Computed values

Hf₄PdGa (P4/mcc), Au_{Pd} defect, 1 of 4 replaced | GGA-PBEsol | substitution energy 0.34 eV
ZrFeNi4 (F-43m), Cu substituting for Ni, 1 in 16 | HSEsol | N(E) within ~0.4 eV of E_F 0.485 states/eV per atom | spin polarization near the Fermi level -25.89 % | net spin magnetic moment per cell 17.94 Bohr magnetons | maximum site-projected spin moment 3.367 Bohr magnetons
Hf₃SnSe₈ (P2/m), Oᵢ⁰ defect, calculated in a cell of 24 atoms | HSE06+D3(BJ) | computed maximum gap around the Fermi energy 0.933 eV | computed gap between the highest occupied and lowest unoccupied levels 0.933 eV
Cs5CuBi2 (R-3m), (11-20) surface, 6.4 Å film | HSE | mean distance to the closest neighbouring atom 3.241 Å | film thickness measured between the outermost atomic centers 4.020 Å | shortest interatomic distance 2.586 Å
(11-20) Zr₂S surface (P-3m1), film 10.6 angstroms in thickness | r2SCAN+SOC | N(E) within ~0.2 eV of E_F 0.727 states/eV per atom
K₂Sc₂Bi₂Se (I4/mmm), V_{Sc}⁰ defect, pure-element reservoirs, 35-atom supercell | r2SCAN+rVV10+SOC (remark: doubtful: the cell, or its vacuum, may be too small for this result) | energy of formation 2.19 eV
Sb2SeTe2 (P-1), sheet, 2 layers | r2SCAN+D3(BJ) | mean distance to the closest neighbouring atom 2.921 Å | thickness between the outermost atoms 17.59 Å | average layer-to-layer distance 10.19 Å
Co₆Ga₅Al (Cmmm) | PET-OMat-S (machine-learned potential) | incompressibility 172 GPa
YAlCO (P6₃mc), As_{C} defect, 1 of 8 replaced | LDA (remark: doubtful: it includes the strain energy of another functional's geometry) | substitution energy 0.21 eV
Co2Pt2Ni3 (C2/m) | EAM (force field) | softest optical mode frequency at q = 0 (negative if unstable) 83.21 cm-1
CaTlBr₃, In_{Ca} defect in a sheet, 1 of 6 replaced | r2SCAN+D4 | IP 4.78 eV
ZrRhZnIn (F-43m), Ta_{Zr} defect, 1 of 8 replaced | GGA-PBEsol | substitution energy 1.08 eV
Sr₅Ag₃ (Fmmm) | GGA-PBEsol | N(E) within ~0.4 eV of E_F 0.694 states/eV per atom
Y2Pt4Ge3Si (P-4m2), neutral Ar interstitial, 30-atom cell | r2SCAN+rVV10 | N(E) within ~0.4 eV of E_F 0.321 states/eV per atom
Ta2V3Ni (R-3m), neutral Ta vacancy, 24-atom cell, from the pure elements | HSE (remark: doubtful: it includes the strain energy of another functional's geometry) | energy of formation 4.53 eV
Zr₄InSiC₂ (P-6m2) | r2SCAN+D3(BJ) | heat of formation -0.88 eV/atom